| Compound | Space group | Case | Method | Bulk resistivity at room temperature [micro-ohm cm] |
|---|---|---|---|---|
| CaAl2SiSn | P3m1 | on the lattice of SrAl2SiSn | GGA-PBEsol | 68.2 |
| MgYCu2Si2 | P-3m1 | on the lattice of MgYPt2Si2 | r²SCAN | 26.9 |